| crystal | space group | system | functional | remark | result | expt. |
|---|---|---|---|---|---|---|
| Mo2MnRu4Sn | P4/mmm | - | r2SCAN | - | bulk modulus B0 226 GPa | - |
| VCrRh6 | Fm-3m | - | r2SCAN | - | magnetic polarization J 0.19 T; spin polarization ratio at the Fermi energy (absolute value) 22 %; energy gain of the FM state over the most stable alternative spin configuration 160 meV per magnetic atom | - |
| CsMn2GaO6 | Cmcm, no. 63 | - | r2SCAN+U | - | mass per unit volume 4.38 g/cc; energy above the lowest-energy combination of other phases -55 meV per atom | - |
| BaBe(OH)4 | I4cm, no. 108 | compare: mixture | PBE against the same mixture | - | energy above the competing phase assemblage with the Perdew-Burke-Ernzerhof functional 38 meV per atom | - |
| vacancy-ordered double perovskite Cs2TiCl6 | - | - | r2SCAN+U+rVV10 | - | formation energy from the elements -2.12 eV atom⁻¹ | formation enthalpy = -1797 kJ/mol |
| Dy3InC | Pm-3m, no. 221 | - | r2SCAN+rVV10 | 4f moments left out | magnetic moment 0.00 μB/atom | - |
| TlMn3O6 | Cm, no. 8 | - | r2SCAN+rVV10 | - | bulk modulus B0 70 GPa | - |
| GdAu3 | Pmmn, no. 59 | - | r2SCAN | - | bulk modulus B0 106 GPa | - |